Computed values

According to PBE, a Zr$_{Ti}$ center (next to 6 N) in CN$_{2}$Ti$_{3}$ (P-3m1, No. 164) (1 out of 12) has a density of states within about 0.4 eV of the Fermi level of 0.373 states/eV per atom.
At the PBEsol level, a sheet of BP shows an electron affinity of 4.29 eV.
According to r²SCAN, a B$_{C}$ center (site 3 of 3) in C$_{5}$Ti$_{8}$ (R-3m, No. 166) (1 out of 10) has a lattice constant a of 6.145 Å, a lattice constant c of 14.99 Å, a mean distance from the doped site to its 6 nearest neighbours of 2.220 Å and a change in volume per atom of 1.406 %.
According to r²SCAN+rVV10, CN$_{2}$NbZr$_{2}$ (Imm2, No. 44) has a calculated band gap of 0.00 eV.